r2SCAN meta-GGA run on Li₂GeTe₃ (space group Imm2, #44) finished: calculated band gap Eg = 0.17 eV
DD-PBE0 run on NaCuSe (space group Cmcm, #63), at 8 GPa finished: calculated band gap Eg = 2.18 eV
HSE06 hybrid DFT run on Ga3AlPAs3 (space group R3m), -2.4% biaxial strain in the (11-20) plane finished: calculated band gap Eg = 1.67 eV
HSE06 hybrid DFT run on ZrAuAl (space group P63/mmc), +3% uniaxial strain along [11-20], other dimensions held finished: calculated band gap Eg = 0.00 eV
HSE06 hybrid DFT run on TaIr3Al2 (space group P4/mmm) finished: calculated band gap Eg = 0.00 eV
r2SCAN meta-GGA run on MgZn₄S₅ (space group R3m, #160) finished: calculated band gap Eg = 2.80 eV
PBEsol+DMFT run on palladium(II) selenide (PdSe) (space group P4₂/mmc, #131) finished: calculated band gap Eg = 0.00 eV [measured: PdSe (B34, P42/m): band gap 0.2 eV (polycrystal, thermal gap, n-type)]
r2SCAN+D3(BJ)-ATM run on AgCd₂AlTe₄ (space group I-42m, #121), ε_biax = +3% in the (001) plane finished: calculated band gap Eg = 1.33 eV
r2SCAN+D3(BJ) run on Hf₂Au₃Li (space group P4mm, #99), fixed Hf₂Au₃Cu cell finished: calculated band gap Eg = 0.00 eV
DFT (PBEsol) run on LaCoSi₃ (space group I4mm, #107) finished: calculated band gap Eg = 0.00 eV
HSE06 hybrid DFT run on Nd₂PSb (space group P4/mmm, #123), fixed La₂PSb cell finished: calculated band gap Eg = 0.00 eV
HSE06 hybrid DFT run on MgPd₄Zn₂Ga (space group P4/mmm, #123) finished: calculated band gap Eg = 0.00 eV
r2SCAN+SOC run on Ir₄P₄TeSe₃ (space group R3, #146), fixed Ir₄As₄TeSe₃ cell finished: calculated band gap Eg = 1.50 eV
r2SCAN meta-GGA run on BaCaN₄ (space group C2, #5), ε_biax = -2% in the (001) plane finished: calculated band gap Eg = 0.00 eV
r2SCAN meta-GGA run on LaPbSbO₆ (space group P312, #149), (11-20) in-plane biaxial strain of +2%, no out-of-plane cell relaxation finished: calculated band gap Eg = 2.51 eV
HSE06 hybrid DFT run on RbY₂AgS₄ (space group P-6m2, #187) finished: calculated band gap Eg = 3.17 eV